formula & case & method & remark & result \\
\hline
Ir(acac)(CO)₂/O₂ thermal ALD process for Ir on Ir(111) & doses: 10 Pa for 2 s then 100 Pa for 10 s, with 5 s purges, acac: acetylacetonate & a mean-field microkinetic model on rev-vdW-DF2 (worse than guessing on published processes) & this model missed its lab check; the model has no sink for the precursor's carbon, so any that stays limits growth; self-limited growth & net growth per cycle of iridium at a deposition temperature of 200 °C 3.0 atoms/nm²; net growth per cycle of iridium at a deposition temperature of 300 °C 3.9 atoms/nm² \\
thermal ALD of IrSi on Si-terminated IrSi(011) (axes b < a < c) from Ir(C2H4)2Cp, then SiH4, then H2 & doses: 10 Pa for 2 s then 100 Pa for 10 s then 100 Pa for 10 s, with 5 s purges & a mean-field microkinetic model on rev-vdW-DF2 (worse than guessing on published processes) & this model missed its lab check; growth from the precursor alone may be false; the model has no sink for the precursor's carbon, so any that stays limits growth; self-limited growth, off the film's composition & net growth per cycle of iridium at a deposition temperature of 400 °C 5.3 atoms/nm²; net growth per cycle of silicon at a deposition temperature of 400 °C 8.8 atoms/nm² \\